First-principles data

Crystal & System & Theory & Remark & Result \\
\hline
W(110) (clean surface) & reaction [C6H5N]H* + Hf(NEtMe)4 → [C6H5N]Hf(NEtMe)3* + HNEtMe (Hf(NEtMe)4 = tetrakis(ethylmethylamido)hafnium) at a full inhibitor layer of aniline (bound by aniline → C6H6N* + ½ H2; 2.7 per nm²), supercell area of 1.48 nm² & r2SCAN+rVV10 & - & shorter reacting H-N distance at the transition state 1.23 Å; longer reacting H-N distance at the transition state 1.43 Å; shorter reacting Hf-N distance at the transition state 2.21 Å; longer reacting Hf-N distance at the transition state 4.23 Å \\
OH-terminated amorphous HfO2 (6.7 OH nm⁻²) & reaction [C6H5O3P]H* + Hf(NMe2)4 → [C6H5O3P]Hf(NMe2)3* + HNMe2 (Hf(NMe2)4 = tetrakis(dimethylamido)hafnium) at a full inhibitor layer of phenylphosphonic acid (bound by PhPO3H2 + OH* → PC6H5O3* + H* + H2O; 3.3 per nm²), supercell area of 1.19 nm² & r2SCAN+rVV10 & one patch of a glass that a learned potential made & reacting H-N distance at the transition state 1.46 Å; reacting Hf-O distance at the transition state 4.04 Å; reacting O-H distance at the transition state 1.11 Å; reacting Hf-N distance at the transition state 2.14 Å \\